Computed values

GaPO₄ [P2₁/c, no. 14], start: r²SCAN, carriers: electrons | G₀W₀@r2SCAN, with spin-orbit coupling where it matters, at 300 K | G0W0 electron density-of-states effective mass 0.53 m_0
GeTa4Te4 [Pbam] | r2SCAN+rVV10 | Wulff-shape surface energy Σγ_hkl A_hkl/ΣA_hkl 0.23 J/m² | area fraction of the dominant facet family in the Wulff shape 55 % | flatness of the Wulff polyhedron 1.07 | elongation of the equilibrium morphology 7.35 | Wulff shape sphericity Ψ 0.63 | nanoparticle formation energy (size 5 nm) -0.345 eV atom⁻¹
AlTi15O32 [Fmmm] | r2SCAN+U | net magnetic moment μ 0.00 Bohr magnetons per atom
MgCu₃ [R3̄m, no. 166], (101̄4) slab | r²SCAN | workfunction 3.90 eV
LiSc₃Al₂ [Fd3̄m, no. 227] | r²SCAN | density ρ 2.72 g cm⁻³ | formation energy ΔE_cp relative to the most competing phases 63 meV atom⁻¹ | E_coh 3.76 eV atom⁻¹ | DOS(E_F) 0.84 per eV per atom
Dy₂Mg₂NiCuBi₄ [R3m, no. 160], (011̄8) slab | r²SCAN (remark: on the second side of (01−18), next to Ni) | energy barrier for H₂ dissociation from the molecularly adsorbed state (r²SCAN) 0.03 eV
Li4CuGa2AsS8 [P-42m] | r2SCAN+rVV10 | density ρ 3.03 g cm⁻³ | formation energy ΔE_cp relative to the most competing phases 29 meV atom⁻¹ | E_coh 3.71 eV atom⁻¹
Ba₃H₂Si₂O₆ [P3̄m1, no. 164] | r2SCAN+rVV10 | density ρ 4.51 g cm⁻³ | formation energy ΔE_cp relative to the most competing phases 125 meV atom⁻¹ | E_coh 5.51 eV atom⁻¹